DFT results

Task: estimate the BLYP result for La3YO6 [Pm] (-1.5% biaxial strain in the (001) plane).
Answer: calculated Eg^dir 3.910 eV

Task: estimate the DFT-PBE result for GeSi2 [P-3m1] (-1.2% biaxial strain in the (0001) plane).
Answer: calculated Eg^dir 1.077 eV